Computed values

Compound & Space group & Case & Functional & Remark & Ionization energy [eV] \\
\hline
B$_2$S$_2$O$_9$ & - & 2D slab & r2SCAN meta-GGA & - & 10.00 \\
C$_3$NH$_5$Br & - & I-for-Br substitution in a sheet, x_I = 16.7% & HSE06 hybrid DFT & doubtful: the cell isn't fully relaxed & 7.14 \\
YFBr2 & - & I substituting for Br in a sheet, 1 in 18 & r²SCAN+rVV10 & - & 7.40 \\
SrCa$_2$N$_2$ & No. 164 & (11-20) surface plane, 7.9 Å thick layer & PBEsol+D3 & - & 1.84 \\
IrInO$_4$ & No. 13 & (001) surface plane, 10.6 Å thick layer & HSE06 hybrid DFT & - & 6.65 \\
triclinic InSeO3F & P-1 & (100) face, d_slab = 8.2 Å & DFT (PBEsol) & - & 7.64 \\
ordered MoS$_{0.5}$SeTe$_{0.5}$ & - & 2D slab & DFT (PBEsol) & doubtful & 4.97 \\
Ca$_2$CdAsBi & No. 36 & (010) surface plane, 8.1 Å thick layer & r²SCAN+D3(BJ)-ATM & - & 3.06 \\
alpha-TeO$_2$ & No. 92 & (100) surface plane, 9.7 Å thick layer & DFT (PBEsol) & - & 5.74 \\
SbSeO & - & 2D slab & r2SCAN meta-GGA & - & 5.04 \\
YS$_2$ & No. 12 & (010) surface plane, 8.5 Å thick layer & DFT (PBEsol) & - & 5.03 \\
InAl$_2$NP$_2$ & No. 44 & (100) surface plane, 3.8 Å thick layer & DFT-LDA & - & 6.00 \\
ordered In$_{0.5}$Ga$_{0.5}$As$_{0.5}$Sb$_{0.5}$ & No. 8 & (010) surface plane, 4.3 Å thick layer & sX-LDA & - & 5.50 \\
Pb4SnS5 & I4/m & (110) surface, 6.6 Å film & HSE06 hybrid DFT & - & 4.45 \\
ordered Ga$_{0.8}$Al$_{0.2}$P$_{0.2}$Sb$_{0.8}$ & No. 44 & (100) surface plane, 4.2 Å thick layer & rev-vdW-DF2 & - & 4.78 \\
V$_2$CdBr$_6$ & - & neutral vanadium on the Br site (next to 3 V) in a sheet, 27-atom supercell & DFT-LDA & not the ground state; doubtful & 4.82 \\
BaScAuTe$_3$ & No. 63 & (110) surface plane, 8.3 Å thick layer & HSEsol & - & 4.72 \\
ScGeBiTe$_4$ & No. 160 & 2D slab, number of layers: 1 & r²SCAN+rVV10 & doubtful & 6.02 \\
La$_2$Mn$_2$O$_3$Se$_2$ & No. 139 & (100) surface plane, 4.0 Å thick layer & DFT (PBEsol) & not the ground state & 4.15 \\
MgMnBi$_2$S$_4$Br$_2$ & No. 12 & (100) surface plane, 12.5 Å thick layer & r2SCAN meta-GGA & not the ground state & 4.55 \\
PbGe$_2$Br$_6$ & - & 2D slab & DFT-LDA & - & 6.74 \\
MgLa$_2$O$_4$ & No. 64 & (110) surface plane, 10.0 Å thick layer & LAK & - & 4.95 \\
Pb$_2$SBr$_2$ & No. 63 & 2D slab, number of layers: 1 & r²SCAN+rVV10 & - & 5.62 \\
HfSSe & - & 2D slab & r2SCAN meta-GGA & - & 6.15 \\
ordered Ga$_{0.5}$Al$_{0.5}$P$_{0.75}$As$_{0.25}$ & No. 156 & (11-20) surface plane, 5.8 Å thick layer & DFT-LDA & - & 5.81 \\
InGa$_2$Te$_3$ & No. 12 & 2D slab, layer count 2 & DFT-LDA & - & 5.24 \\
Rb$_2$Te$_5$ & No. 12 & (001) surface plane, 5.1 Å thick layer & vdW-DF2 & - & 3.65 \\
CdSn$_5$Se$_6$ & No. 12 & (010) surface plane, 12.5 Å thick layer & HISS & - & 5.06 \\
Cs$_2$SnCl$_2$At$_2$ & No. 139 & (100) surface plane, 11.1 Å thick layer & TM & - & 4.87 \\
Ca$_2$SiS$_4$ & No. 70 & (010) surface plane, 11.9 Å thick layer & HSE06 hybrid DFT & - & 6.63 \\
AgS$_2$ & No. 69 & 2D slab, number of layers: 1 & r²SCAN+rVV10 & - & 5.76 \\
MgZn$_2$F$_6$ & No. 162 & (10-10) surface plane, 17.7 Å thick layer & r2SCAN meta-GGA & - & 8.00 \\